We ran PET-OMat-S (machine-learned potential) on wurtzite gallium mononitride (-1.2% strain applied along the [11-20] axis) and found that its energy relative to the unstrained cell is 1.550 meV/atom and its uniaxial stress, positive in tension is -3.584 GPa.

When Pb2AlNbO6 in Fm-3m (+1.2% shear strain between [001] and [110]) is calculated with PBEsol, the energy relative to the unstrained cell is 0.579 meV/atom and the shear stress is 1.290 GPa.

We ran PET-OMAD-S (machine-learned potential) on MnP-type NiSi in Pnma (-1% uniaxial strain along [001]) and found that its energy relative to the unstrained cell is 0.333 meV/atom and its uniaxial stress, positive in tension is -0.927 GPa.

We ran r2SCAN on dilithium oxide in #136 ((110)-plane biaxial strain: -3.6%) and found that its energy relative to the unstrained cell is 17.34 meV/atom and its mean in-plane stress, positive in tension is -8.921 GPa.

We ran rev-vdW-DF2 on sodium lutetium sulfide in #166 (+3% biaxial strain in (0001), no Poisson relaxation) and found that its energy relative to the unstrained cell is 17.21 meV/atom and its mean in-plane stress, positive in tension is 3.991 GPa.

When In5GaAs2Sb4 in #5 ((001)-plane biaxial strain: +4.5%) is calculated with SOGGA, the energy relative to the unstrained cell is 28.82 meV/atom and the mean in-plane stress, positive in tension is 3.082 GPa.

When TiPd7 in #225 ((001)-plane biaxial strain: +3%) is calculated with EAM (force field), the energy relative to the unstrained cell is 6.950 meV/atom and the mean in-plane stress, positive in tension is 2.059 GPa.

When Be3MgSeTe3 in #160 (-2.4% strain applied along the [0001] axis) is calculated with r2SCAN, the energy relative to the unstrained cell is 4.996 meV/atom and the uniaxial stress, positive in tension is -2.808 GPa.

When beryllium telluride in #136 (+1% strain applied along the [110] axis) is calculated with r2SCAN+D4, the energy relative to the unstrained cell is 0.426 meV/atom and the uniaxial stress, positive in tension is 0.588 GPa.

We ran LDA on HgSc2Se2Te2 in #5 (+3% biaxial strain in (001), no Poisson relaxation) and found that its energy relative to the unstrained cell is 10.38 meV/atom and its mean in-plane stress, positive in tension is 1.682 GPa.

We ran GFN1-xTB (tight binding) on rutile-type ruthenia ((110)-plane biaxial strain: +1.5%) and found that its energy relative to the unstrained cell is 4.801 meV/atom and its mean in-plane stress, positive in tension is 4.708 GPa.

When Ge3C in #160 (-1.5% strain applied along the [11-20] axis) is calculated with PET-OMat-S (machine-learned potential), the energy relative to the unstrained cell is 1.287 meV/atom and the uniaxial stress, positive in tension is -1.542 GPa.